Simulation summary

Within DFT-r2SCAN, AgSi$_2$P$_3$ (space group Imm2, orthorhombic) is found to have a volume of 19.4 Å³/atom. Within DFT-r2SCAN, Ga$_3$PAsSb (space group P3m1, trigonal) is found to have a lowest optical phonon at the zone centre (negative if imaginary) of 37.04 cm⁻¹. Within DFT-PBEsol, InIr$_2$Ta (space group I4/mmm, tetragonal) is found to have a density of states within about 0.2 eV of the Fermi level of 0.332 states/eV per atom, a mean Fermi velocity of 3.476 10⁵ m/s, a shear modulus (Hill average) of 101.4 GPa, a Young's modulus (Hill average) of 269.0 GPa, an elastic constant C11 of 338.3 GPa and an elastic constant C12 of 221.0 GPa. B$_5$N$_4$As (space group I$\bar{4}$m2, tetragonal) was studied in DFT-PBEsol, where its bulk modulus equals 301 GPa. Within DFT-PBEsol, Sr2Cu2ZnO2Se2 (space group I4/mmm) (remark: without LO-TO splitting) is found to have a top optical phonon of 503 cm-1. Within PET-OMat-S (machine-learned potential), AuScO$_2$ (space group P6$_3$/mmc, hexagonal) (biaxial ε$_∥$ = +1%, (0001) plane) is found to have an energy relative to the unstrained cell of 1.552 meV/atom and a mean in-plane stress, positive in tension of 1.774 GPa. Within DFT-r2SCAN, ordered Mg$_{0.5}$Cd$_{0.25}$Zn$_{0.25}$Te (space group Cm, monoclinic) is found to have an energy of formation of -0.80 eV/atom. Within DFT-PBEsol, ordered Ba$_{0.75}$Sr$_{0.25}$GaSi (space group P$\bar{6}$m2, hexagonal) (-0.75% uniaxial strain parallel to [0001]) (remark: doubtful) is found to have a lattice constant a of 8.415 Å, a shortest distance from Ga to its first shell of neighbours of 2.418 Å and a longest distance from Ga to its first shell of neighbours of 2.442 Å.